Calculated properties

When MgCuP (magnesium copper phosphide) in P4/nmm, #129 is calculated with r²SCAN, the formation enthalpy is -0.49 eV atom⁻¹.
We ran r²SCAN on ordered Sn0.4375Ge0.375Si0.1875 in Pm, #6 and found that its a is 5.951 Å, its unit-cell parameter b is 4.250 Å and its unit-cell parameter c is 17.21 Å.
When a neutral C vacancy (VC) (next to 3 Ta and 2 Ti) in Ta3TiC3Si in Cm, #8 (24-atom supercell, referenced to the pure elements) is calculated with HSE06 (remark: doubtful: it includes the strain energy of another functional's geometry), the defect formation enthalpy ΔH_f is 1.40 eV.
When Pb substituting for In in ScZr9In2 in P4/mmm (1 in 4) is calculated with HSE06, the substitution energy is 0.16 eV.
We ran PBEsol on Ti4AlGeN2 in P-6m2, #187 (remark: without LO-TO splitting) and found that its ω_max(Γ) is 609 cm-1.
When a neutral monovacancy (VAl) (site 3 of 4) in Al in P31m, #157 (54-atom supercell, referenced to the pure elements) is calculated with r²SCAN, the defect formation enthalpy ΔH_f is 0.69 eV.
We ran HSE06 on Al incorporated on the Ga sublattice (AlGa) (14-fold site) in Y-Ru-Ga compound YRuGa3 in Pm-3m, #221 (sublattice concentration 1/18) and found that its D(E) averaged from about 0.4 eV below to about 0.4 eV above E_F is 0.333 states/eV per atom.
When the Ca-Mg-Cu compound CaMgCu in Pbcm, #57 is calculated with r²SCAN, the K_0 is 41 GPa.
We ran r²SCAN on LuAlO3 in Pnma and found that its average volume per atom is 9.9 Å³ per atom.
We ran LDA on Cl incorporated on the O sublattice (ClO) in La2BiO2 (lanthanum bismuth oxide) in I4/mmm, #139 (sublattice concentration 1/10) (remark: doubtful: the average over energy may be far from the value at the Fermi level itself, and can even change the other way) and found that its D(E) averaged from about 0.4 eV below to about 0.4 eV above E_F is 0.163 states/eV per atom.
We ran rVV10 on HfZrSnS2Te3Se in Cm, #8 and found that its average volume per atom is 29.1 Å³ per atom.
We ran r²SCAN on a neutral Sc interstitial in Sc3Cu6Ga5 in C2/m (28-atom cell) and found that its D(E) averaged from about 0.4 eV below to about 0.4 eV above E_F is 0.421 states/eV per atom.
When the (100) facet of W-Ru-Al compound WRu4Al3 in I4/mmm, #139 (6.4 Å thick layer) is calculated with PBEsol, the WF is 4.94 eV.
When the Mg-Y-Pt-Al compound MgYPt4Al2 in R-3m, #166 is calculated with PBEsol, the elastic tensor component C33 is 148.6 GPa, the elastic tensor component C44 is 53.13 GPa, the Poisson's ratio (Voigt–Reuss–Hill average) is 0.340, the isotropic aggregate V_P is 4.166 km/s, the polycrystalline transverse sound velocity is 2.053 km/s and the elastic Debye temperature θ_D is 268.6 K.
We ran HSE06 on the O3-NaCoO2 (11-20) surface (5.8 Å thick layer) (remark: doubtful) and found that its conduction band minimum below the vacuum level is 2.85 eV.
When Zn incorporated on the Cd sublattice (ZnCd) (site 1 of 8) in ordered CdS0.75Se0.25 in R3m, #160 (sublattice concentration 1/24) is calculated with HSE06, the calculated widest gap in the density of states around E_F is 1.631 eV and the calculated E_LUMO − E_HOMO is 1.631 eV.
We ran MACE-MPA-0 (machine-learned potential) on Bi incorporated on the Sn sublattice (BiSn) (site 1 of 3) in Ba-Ir-Ag-Sn compound Ba2Ir3AgSn4 in C222, #21 (sublattice concentration 1/12) and found that its substitution energy is 0.53 eV.
When Ba2LaFeO6 (barium lanthanum iron oxide) in Fm-3m, #225 is calculated with HLE16 (remark: not the ground state), the net magnetic moment μ is 0.30 μB per atom.
When ordered HfPtZn0.25Cd0.75 in P-1, #2 is calculated with PBEsol, the D(E) averaged from about 0.4 eV below to about 0.4 eV above E_F is 0.411 states/eV per atom and the ΔE_mix vs. Cmcm HfPtZn and Cmcm HfPtCd is 14.86 meV atom⁻¹.
We ran PBEsol+DMFT on Ti2Pd2AlSb (titanium palladium aluminum antimonide) in I-42d, #122 and found that its maximum PM-phase persistent d-shell moment is 0.067 μ_B and its highest instantaneous on-site magnetic moment of the d electrons is 1.632 μ_B.
When the (11-20) surface of Cd3HgS2Te2 in P3m1 (8.7 Å film) is calculated with HSE06, the average nearest-neighbor distance ⟨d_NN⟩ is 2.573 Å, the film thickness t from the outermost nuclear positions is 7.566 Å and the minimum distance between any two atoms is 2.464 Å.
When the (100) facet of Cu-Zn-Al compound Cu4Zn4Al in I4/mmm, #139 (7.8 Å thick layer) is calculated with r²SCAN, the WF is 4.23 eV.
When a neutral O vacancy (VO) (site 3 of 4) in monazite LaPO4 (24-atom supercell, referenced to the pure elements) is calculated with PBEsol, the defect formation enthalpy ΔH_f is 4.69 eV.
When the SrCuSeF (100) surface in P4/nmm, #129 (4.0 Å thick layer) is calculated with HSE06, the γ_surf is 0.52 J/m^2.